DFT results

compound, symmetry, functional, remark, result
Ti2FeNi9, "P4/mmm, No. 123", LDA, doubtful: it includes the strain energy of another functional's geometry, ΔEf -0.36 eV per atom
ScYAl2O6, "P-3m1, No. 164", HSE06, -, calculated minimum vertical band gap 5.996 eV
Ti3Ag3Au, "Amm2, No. 38", PBEsol, -, mean atomic volume 16.4 Å³ per atom
Zr3SSe2Te3, "P3m1, No. 156", rev-vdW-DF2, -, calculated band gap 0.00 eV